compound & case & functional & remark & result \\
\hline
isolated Ir⁰–Pb⁰ atom pair & lowest electronic state found, relative to the separate atoms & scalar-relativistic r2SCAN & not checked against measurements & energy relative to the separated atoms at R = 1 Å 374.6 eV; energy relative to the separated atoms at R = 1.1 Å 239.8 eV \\
isolated N⁰–Sb⁰ atom pair & lowest electronic state found, relative to the separate atoms & scalar-relativistic CCSD(T) & not checked against measurements & energy relative to the separated atoms at R = 1.6 Å -2.018 eV; energy relative to the separated atoms at R = 1.8 Å -3.518 eV \\
an isolated pair of neutral Lu and Ir atoms & lowest electronic state found, relative to the separate atoms & scalar-relativistic r2SCAN & not checked against measurements & energy relative to the separated atoms at R = 1 Å 265.4 eV \\
isolated Ni⁰–Ga⁰ atom pair & lowest electronic state found, relative to the separate atoms & scalar-relativistic ωB97M-V & not checked against measurements & energy relative to the separated atoms at R = 2 Å -1.314 eV \\
isolated P⁰–K⁰ atom pair & lowest electronic state found, relative to the separate atoms & scalar-relativistic ωB97M-V & not checked against measurements & energy relative to the separated atoms at R = 0.15 Å 10124.4 eV; energy relative to the separated atoms at R = 0.2 Å 5813.7 eV; energy relative to the separated atoms at R = 0.25 Å 3675.3 eV; energy relative to the separated atoms at R = 0.3 Å 2525.1 eV; energy relative to the separated atoms at R = 0.35 Å 1796.8 eV; energy relative to the separated atoms at R = 0.4 Å 1272.3 eV \\
isolated Xe⁰–La⁰ atom pair & lowest electronic state found, relative to the separate atoms & scalar-relativistic PBE0 & not checked against measurements & energy relative to the separated atoms at R = 1.4 Å 90.28 eV; energy relative to the separated atoms at R = 1.5 Å 65.74 eV; energy relative to the separated atoms at R = 1.6 Å 47.41 eV; energy relative to the separated atoms at R = 1.8 Å 24.40 eV; energy relative to the separated atoms at R = 2 Å 12.54 eV; energy relative to the separated atoms at R = 2.2 Å 6.463 eV \\
an isolated pair of neutral Mn and Zn atoms & lowest electronic state found, relative to the separate atoms & scalar-relativistic ωB97M-V & not checked against measurements & energy relative to the separated atoms at R = 0.6 Å 636.0 eV; energy relative to the separated atoms at R = 0.7 Å 366.7 eV; energy relative to the separated atoms at R = 0.8 Å 224.6 eV; energy relative to the separated atoms at R = 0.9 Å 141.5 eV; energy relative to the separated atoms at R = 1 Å 90.08 eV; energy relative to the separated atoms at R = 1.1 Å 58.45 eV \\
an isolated pair of neutral He and Hg atoms & lowest electronic state found, relative to the separate atoms & scalar-relativistic MP2 & not checked against measurements & energy relative to the separated atoms at R = 0.35 Å 734.8 eV; energy relative to the separated atoms at R = 0.4 Å 519.8 eV; energy relative to the separated atoms at R = 0.45 Å 375.0 eV; energy relative to the separated atoms at R = 0.5 Å 275.6 eV; energy relative to the separated atoms at R = 0.6 Å 157.0 eV; energy relative to the separated atoms at R = 0.7 Å 94.85 eV \\
isolated Y⁰–Os⁰ atom pair & lowest electronic state found, relative to the separate atoms & scalar-relativistic CCSD(T) & not checked against measurements & energy relative to the separated atoms at R = 0.7 Å 1037.7 eV; energy relative to the separated atoms at R = 0.8 Å 619.5 eV; energy relative to the separated atoms at R = 0.9 Å 373.0 eV; energy relative to the separated atoms at R = 1 Å 225.6 eV \\
isolated Zr⁰–Pd⁰ atom pair & lowest electronic state found, relative to the separate atoms & scalar-relativistic MP2 & not checked against measurements & energy relative to the separated atoms at R = 0.4 Å 5229.4 eV; energy relative to the separated atoms at R = 0.45 Å 3676.5 eV; energy relative to the separated atoms at R = 0.5 Å 2667.4 eV; energy relative to the separated atoms at R = 0.6 Å 1517.5 eV; energy relative to the separated atoms at R = 0.7 Å 905.6 eV; energy relative to the separated atoms at R = 0.8 Å 536.4 eV \\
isolated Sc⁰–Xe⁰ atom pair & lowest electronic state found, relative to the separate atoms & scalar-relativistic MP2 & not checked against measurements & energy relative to the separated atoms at R = 0.9 Å 280.3 eV; energy relative to the separated atoms at R = 1 Å 193.3 eV; energy relative to the separated atoms at R = 1.1 Å 132.5 eV; energy relative to the separated atoms at R = 1.2 Å 91.89 eV; energy relative to the separated atoms at R = 1.3 Å 65.26 eV; energy relative to the separated atoms at R = 1.4 Å 46.81 eV \\
an isolated pair of neutral Co and Au atoms & lowest electronic state found, relative to the separate atoms & scalar-relativistic r2SCAN & not checked against measurements; r2SCAN's free Co atom has a configuration that isn't the lowest in CCSD(T) & energy relative to the separated atoms at R = 1 Å 160.5 eV; energy relative to the separated atoms at R = 1.1 Å 100.7 eV; energy relative to the separated atoms at R = 1.2 Å 63.67 eV; energy relative to the separated atoms at R = 1.3 Å 40.16 eV; energy relative to the separated atoms at R = 1.4 Å 24.86 eV; energy relative to the separated atoms at R = 1.5 Å 15.02 eV \\
an isolated pair of neutral K and Br atoms & lowest electronic state found, relative to the separate atoms & scalar-relativistic ωB97M-V & not checked against measurements & energy relative to the separated atoms at R = 0.2 Å 12080.4 eV; energy relative to the separated atoms at R = 0.25 Å 7376.0 eV; energy relative to the separated atoms at R = 0.3 Å 4802.6 eV; energy relative to the separated atoms at R = 0.35 Å 3313.0 eV; energy relative to the separated atoms at R = 0.4 Å 2389.3 eV; energy relative to the separated atoms at R = 0.45 Å 1728.0 eV \\
isolated Mn⁰–Nb⁰ atom pair & lowest electronic state found, relative to the separate atoms & scalar-relativistic LDA & not checked against measurements & energy relative to the separated atoms at R = 1.2 Å 25.03 eV; energy relative to the separated atoms at R = 1.3 Å 10.75 eV; energy relative to the separated atoms at R = 1.4 Å 2.465 eV; energy relative to the separated atoms at R = 1.5 Å -2.064 eV; energy relative to the separated atoms at R = 1.6 Å -4.287 eV; energy relative to the separated atoms at R = 1.8 Å -5.206 eV \\
isolated Li⁰–Cl⁰ atom pair & lowest electronic state found, relative to the separate atoms & scalar-relativistic CCSD(T) & not checked against measurements & energy relative to the separated atoms at R = 0.9 Å 29.28 eV; energy relative to the separated atoms at R = 1 Å 19.68 eV; energy relative to the separated atoms at R = 1.1 Å 12.10 eV; energy relative to the separated atoms at R = 1.2 Å 6.485 eV; energy relative to the separated atoms at R = 1.3 Å 2.504 eV; energy relative to the separated atoms at R = 1.4 Å -0.235 eV \\
isolated Ge⁰–Tl⁰ atom pair & lowest electronic state found, relative to the separate atoms & scalar-relativistic ωB97M-V & not checked against measurements; lacks spin-orbit coupling, which matters here & energy relative to the separated atoms at R = 1.1 Å 136.4 eV; energy relative to the separated atoms at R = 1.2 Å 86.16 eV; energy relative to the separated atoms at R = 1.3 Å 54.93 eV; energy relative to the separated atoms at R = 1.4 Å 35.18 eV; energy relative to the separated atoms at R = 1.5 Å 22.49 eV; energy relative to the separated atoms at R = 1.6 Å 14.23 eV \\